* a shorted capacitor of polar (Pca21) Hf0.5Zr0.5O2 (001) between W(110) electrodes, 8 cation planes thick, ordered alloy, bcc W strained to fit the film, abrupt single-domain model, polarization counted from cubic fluorite, with Y in place of all the outermost cations and 1/2 O removed for each outermost cation at its top interface, polarized toward the top interface: PBEsol on r2SCAN+rVV10 geometries (remark: not checked against measurements) change in electron barrier height at the top interface relative to the stoichiometric interface -0.77 eV